compound & system & method & remark & desorption energy of the gaseous product [eV] \\
\hline
SiO$_{2}$(101) surface (α-cristobalite) bearing 4.9 OH/nm² as single silanols & reaction O-V(NMe2)3* → O-V(NMe2)(NMeCH2)* + HNMe2 (hydrogen transfer between ligands; following O-H* + V(NMe2)4 → O-V(NMe2)3* + HNMe2; the grafted V is bonded to one O of the surface), 1.63 nm² slab cell & ωB97M-V//r2SCAN+rVV10 & not checked against measurements; the reference surface isn't in its lowest form & 0.93 \\